With PBEsol, we obtain for the H interstitial at the coincidence-lattice interface between Si-terminated CoSi2(111) and Ru(0001) (area per solute 0.86 nm², surface cell ratio 7:13, relative rotation 5.2°, residual Ru strain 2% / 2%) (remark: the same calculation in r2SCAN missed its lab check; an idealized interface, with no sites tried inside the Ru; the conductor would break within itself first) a Rice-Wang change in the work of separation per solute atom (negative if embrittling) (solute on the CoSi2 fracture surface) of -0.39 eV.
With HSE06 ΔSCF on r2SCAN+rVV10 geometries, we obtain for a Cl atom (in Cl4Ta; bonded to Ta; one of 3 alike) of reacted TaCl5 (split into Cl4Ta (on Si) and Cl (on Si)) on bare Si(100), with buckled dimers (p(2×2)) (coverage 0.85 per nm²) (remark: its lab check passed, but had no case like this; other products may be lower; less sure, as electrons probably drifted into a level that the hole pulls down) a core-level Cl 2p3/2 binding energy (from the vacuum level of the adsorbate-free surface, calibrated to one measured line) of 204.22 eV.
Calculations on H_O in a-InGaO (In:Ga = 1:1) (EF = E_CBM, μ referenced to ½O2 and ½H2) with HSE06 (relaxed in HSE06) (remark: a learned potential made the glass; not checked against measurements) yield a standard deviation over sites of the formation energy (charge +1) of 0.39 eV.
Calculations on antisite O on the N sublattice neighboring a H interstitial defect in sinoite (disilicon dinitride oxide) (C1 geometry, q = 0) with RPBE at r2SCAN's lattice yield a bond length H-Si (at the defect) of 1.461 Å and a mean distance from O to 2 Si neighbours (for the defect's O) of 1.647 Å.
With r2SCAN+rVV10, we obtain for a free-standing (001) slab of tetragonal (P42/nmc) Hf0.5Zr0.5O2 with 6 cation layers (hkl relative to a 3.6 Å × 3.6 Å × 5.2 Å cell, alternating Hf and Zr cation planes, each surface covered with 2 NH3 per 26 Å² cell) (remark: not checked against measurements) an energy of the crystal that it was cut from relative to the bulk monoclinic (P21/c) phase of 94.5 meV per cation.
With LAK on r2SCAN geometries, we obtain for a Ga atom (bonded to 5 O; to 6 O without the defect; 2.32 Å from the defect) at an O vacancy holding two H (charge 0; as two H on metals; the missing O was bonded to 2 In, 1 Ga and 1 Zn; nearest metals In at 2.1 Å, Zn at 2.2 Å, Ga at 2.3 Å, In at 2.6 Å and Zn at 3.0 Å) in InGaZnO4 with an amorphous structure (remark: such values missed their lab check; a learned potential made the glass) a quadrupole coupling C_Q of ⁷¹Ga of 21.0 MHz.
With scalar-relativistic PBE0, we obtain for an isolated neutral Mn–I atom pair (different orbitals for different spins, lowest state found) (remark: unlike r2SCAN's) a net number of unpaired spins (1 Å apart) of 0.00.
With rev-vdW-DF2, we obtain for the reaction MoH((CH3)3CN)2Cl* + H* → Mo((CH3)3CN)2Cl* + H2* on Mo(110) (remark: this method puts whole depositions too far uphill; a ligand is bound by another atom than usual) a reaction energy (each species adsorbed separately) of 1.37 eV.